{"formula": "Mg2STe", "sg": "P3m1", "case": "-3% strain along [0001], no Poisson relaxation", "xc": "vdW-DF3-opt2", "E(ε) − E(0) [meV per atom]": 5.449, "longitudinal stress in uniaxial tension (+) or compression (−) [GPa]": -2.079}